First-principles data

formula & case & method & closest N(ads)–Mo(surf) contact [Å] & N–H bond length in the adsorbate [Å] & internal N-N bond length of the adsorbate [Å] \\
\hline
NH2NH on PF3-precovered Mo(110) (3.6 PF3/nm²) & 1.12 nm² cell & rev-vdW-DF2 & 2.16 & 1.03 & 1.46 \\